Task: estimate the r²SCAN with spin–orbit coupling result for monoclinic C6H8N2O4 in P2_1/c.
Answer: energy separation of the spin-split valence bands 0.00 meV, coefficient α of the SOC-induced valence-band spin splitting 0.00 eV Å, spin splitting of the conduction band 0.00 meV and conduction-band spin-splitting coefficient α 0.00 eV Å

Q: What does r²SCAN+rVV10 give for monoclinic Tl3OsBr2Cl6 in C2/m?
A: The average Bader volume of Tl is 31.7 Å3, the average Bader volume of Os is 13.1 Å3, the average Bader volume of Br is 40.0 Å3 and the average Bader volume of Cl is 27.1 Å3.

Task: estimate the DFT-r2SCAN result for monoclinic Ti5TaC3 in C2/m.
Answer: imaginary part of the interband dielectric function at 3 eV 13 and imaginary part of the interband dielectric function at 5 eV 8.3

Q: What does DFT-r2SCAN give for rhombohedral NiCo2FeSe6 in R3?
A: The ΔEf is -0.27 eV atom⁻¹.